Simulation summary

| Crystal | Symmetry | System | Theory | Remark | Surface energy [J/m²] |
|---|---|---|---|---|---|
| Ag<sub>2</sub>GeS<sub>4</sub>Zn | Pmn2<sub>1</sub>, no. 31 | (110) face, 10.2 Å thin film | vdW-DF2 | doubtful: it includes the strain energy of another functional's geometry | 0.31 |
| (110) HfZr$_{2}$NbN$_{4}$ surface | No. 123 | film thickness 11.2 Å | PET-OMat-S (machine-learned potential) | - | 1.09 |
| La2RuPd | Fm-3m | (110) surface, 10.1 Å film | r2SCAN | - | 0.76 |
| (10$\bar{1}$0) NaN$_{3}$ surface | No. 166 | film thickness 8.4 Å | PBEsol | - | 0.41 |